First-principles data

## NiAs-type scandium monotelluride, under uniaxial strain of +2% in the [1-100] direction, other dimensions fixed
PBEsol results
density of states within about 0.2 eV of the Fermi level: 0.818 states/eV per atom